Within AM05, trigonal CsHgTlCl6 (No. 149) (remark: doubtful: it includes the strain energy of another functional's geometry) is found to have a formation energy from the elements of -0.95 eV/atom.
Within OFR2, Tl3CdBi (P21/m) is found to have a formation energy from the elements of 0.03 eV/atom.
Within r²SCAN, orthorhombic WSiO4 (No. 25) (Pmm2 order with 40% unlike pairs) is found to have a formation energy from the elements of -2.31 eV/atom.
PbSiO4 (F-43m) was studied in LDA (remark: doubtful: it includes the strain energy of another functional's geometry), where its formation energy from the elements equals -1.76 eV/atom.
Within GGA-PBEsol, tetragonal HfTiC (No. 129) is found to have a formation energy from the elements of -0.39 eV/atom.
orthorhombic BaFe2Ga5 (No. 71) was studied in SevenNet-0 (machine-learned potential), where its formation energy from the elements equals -0.22 eV/atom.
trigonal ZrMo2SiC4 (No. 156) was studied in optB88-vdW (remark: doubtful: it includes the strain energy of another functional's geometry), where its formation energy from the elements equals 0.02 eV/atom.
Within r²SCAN, monoclinic CaSe2 (No. 15) is found to have a formation energy from the elements of -1.44 eV/atom.
hexagonal Hf6CoS2 (No. 189) was studied in LDA, where its formation energy from the elements equals -0.92 eV/atom.
NaCl-type indium monophosphide was studied in r²SCAN, where its formation energy from the elements equals -0.10 eV/atom. Experiment gives InP (F-43m) a formation enthalpy of -88.7 kJ/mol, or -0.46 eV/atom (298 K).
Within LDA, trigonal VTaSiC3 (No. 156) (remark: doubtful: it includes the strain energy of another functional's geometry) is found to have a formation energy from the elements of 0.13 eV/atom.
Within r²SCAN, RbSc2TlSe4 (P-6m2) is found to have a formation energy from the elements of -1.66 eV/atom.
orthorhombic Nb5Pb (No. 65) was studied in PET-OMat-S (machine-learned potential), where its formation energy from the elements equals 0.08 eV/atom.
Within LDA, Ga4AlInN6 (R3) (remark: doubtful: it includes the strain energy of another functional's geometry) is found to have a formation energy from the elements of -0.77 eV/atom.
Within r²SCAN, orthorhombic HfZr2Pd4Ge2Si2 (No. 71) is found to have a formation energy from the elements of -0.85 eV/atom.
Within MACE-MPA-0 (machine-learned potential), Cd3MgS2Te2 (Pm) is found to have a formation energy from the elements of -0.65 eV/atom.
Within WC, tetragonal LuCo2As2 (No. 139) is found to have a formation energy from the elements of -0.67 eV/atom.
tetragonal CoPt5Si3 (No. 119) was studied in PET-OMat-S (machine-learned potential), where its formation energy from the elements equals -0.66 eV/atom.
monoclinic C2CuN2Se2 (No. 12) was studied in HSE06+D3(BJ) (remark: doubtful: it includes the strain energy of another functional's geometry), where its formation energy from the elements equals 0.51 eV/atom.
Within PBEsol+D3(BJ), orthorhombic Au2HgSnS2Te2 (No. 42) is found to have a formation energy from the elements of -0.06 eV/atom.
Within rSCAN, TlGeP (P3m1) is found to have a formation energy from the elements of 0.12 eV/atom.
Within HSE, tetragonal AgSc2CSn (No. 123) (remark: doubtful: it includes the strain energy of another functional's geometry) is found to have a formation energy from the elements of -0.39 eV/atom.
Within r²SCAN, monoclinic Ti8C2N3 (No. 12) is found to have a formation energy from the elements of -1.36 eV/atom.
Within WC, IrSbTe (Pmn21) (remark: doubtful: it includes the strain energy of another functional's geometry) is found to have a formation energy from the elements of -0.42 eV/atom.